{"compound": "amorphous HfO2 with 6.7×10¹⁴ OH/cm²", "system": "Ge2H6 adsorbed, 1.19 nm² periodic slab model", "method": "transition-state theory on HSE06-D3(BJ)//r²SCAN+rVV10", "remark": "not checked against measurements; one patch of a glass that a learned potential made", "Arrhenius activation energy of molecular desorption at 250 °C [eV]": 0.71, "log10 k_des (k_des in s⁻¹) for desorption of the intact molecule at 150 °C": 6.9, "log10 k_des (k_des in s⁻¹) for desorption of the intact molecule at 250 °C": 8.6, "log10 k_des (k_des in s⁻¹) for desorption of the intact molecule at 350 °C": 9.6, "log10 k_des (k_des in s⁻¹) for desorption of the intact molecule at 450 °C": 10.4}
{"compound": "amorphous SiO2 with 4.1×10¹⁴ OH/cm²", "system": "tricarbonyl(trimethylenemethane)ruthenium adsorbed on a full inhibitor layer of 1,3-diisopropylimidazol-2-ylidene (bound by IiPr + H* → C9H17N2*; 0.7 per nm²), 1.45 nm² periodic slab model", "method": "transition-state theory on HSE06-D3(BJ)//r²SCAN+rVV10", "remark": "not checked against measurements; one patch of a glass that a learned potential made; the slab has a lower form; with estimated vibrations", "Arrhenius activation energy of molecular desorption at 250 °C [eV]": 0.59, "log10 k_des (k_des in s⁻¹) for desorption of the intact molecule at 150 °C": 10.5, "log10 k_des (k_des in s⁻¹) for desorption of the intact molecule at 250 °C": 11.9, "log10 k_des (k_des in s⁻¹) for desorption of the intact molecule at 350 °C": 12.8}
{"compound": "bare TiN(100)", "system": "Mo(CO)6 adsorbed on a full inhibitor layer of 1-hexyne (bound by BuCCH → C6H9* + ½ H2; 5.6 per nm²), less one molecule per cell,, 1.78 nm² cell", "method": "transition-state theory on r²SCAN+rVV10", "remark": "not checked against measurements; with estimated vibrations", "Arrhenius activation energy of molecular desorption at 250 °C [eV]": 0.52, "log10(ν_des / s⁻¹) for desorption of the intact molecule at 250 °C": 16.4, "log10 k_des (k_des in s⁻¹) for desorption of the intact molecule at 150 °C": 10.2, "log10 k_des (k_des in s⁻¹) for desorption of the intact molecule at 250 °C": 11.4, "log10 k_des (k_des in s⁻¹) for desorption of the intact molecule at 350 °C": 12.2}
{"compound": "bare Ru(0001) slab", "system": "bis(cyclopentadienyl)dimethylhafnium adsorbed on a full inhibitor layer of butanethiol (bound by BuSH → C4H9S* + ½ H2; 5.7 per nm²), less one molecule per cell,, 1.57 nm² periodic slab model", "method": "transition-state theory on rev-vdW-DF2//r²SCAN+rVV10", "remark": "not checked against measurements; with estimated vibrations", "Arrhenius activation energy of molecular desorption at 250 °C [eV]": 0.50, "log10 k_des (k_des in s⁻¹) for desorption of the intact molecule at 150 °C": 11.9, "log10 k_des (k_des in s⁻¹) for desorption of the intact molecule at 250 °C": 13.0}
{"compound": "bare Cu(110) slab", "system": "MoCl5 adsorbed, 1.08 nm² periodic slab model", "method": "transition-state theory on optB88-vdW//r²SCAN+rVV10", "remark": "not checked against measurements", "Arrhenius activation energy of molecular desorption at 250 °C [eV]": 3.76, "log10 k_des (k_des in s⁻¹) for desorption of the intact molecule at 150 °C": -26.7, "log10 k_des (k_des in s⁻¹) for desorption of the intact molecule at 250 °C": -18.1, "log10 k_des (k_des in s⁻¹) for desorption of the intact molecule at 350 °C": -12.3, "log10 k_des (k_des in s⁻¹) for desorption of the intact molecule at 450 °C": -8.2}
{"compound": "bare W(110) slab", "system": "Si2Cl6 adsorbed on a full inhibitor layer of aniline (bound by aniline → C6H6N* + ½ H2; 2.7 per nm²), less one molecule per cell,, 1.48 nm² periodic slab model", "method": "transition-state theory on optB88-vdW//r²SCAN+rVV10", "remark": "not checked against measurements; with estimated vibrations", "Arrhenius activation energy of molecular desorption at 400 °C [eV]": 0.76, "log10 k_des (k_des in s⁻¹) for desorption of the intact molecule at 250 °C": 9.5, "log10 k_des (k_des in s⁻¹) for desorption of the intact molecule at 400 °C": 11.2, "log10 k_des (k_des in s⁻¹) for desorption of the intact molecule at 550 °C": 12.2}
{"compound": "bare Mo(110) slab", "system": "MoCl5 adsorbed on a full inhibitor layer of benzoic acid (bound by PhCOOH → C7H5O2* + ½ H2; 2.0 per nm²), 1.54 nm² periodic slab model", "method": "transition-state theory on optB88-vdW//r²SCAN+rVV10", "remark": "not checked against measurements; with estimated vibrations", "Arrhenius activation energy of molecular desorption at 400 °C [eV]": 2.00, "log10 k_des (k_des in s⁻¹) for desorption of the intact molecule at 250 °C": -1.3, "log10 k_des (k_des in s⁻¹) for desorption of the intact molecule at 400 °C": 3.1, "log10 k_des (k_des in s⁻¹) for desorption of the intact molecule at 550 °C": 5.8}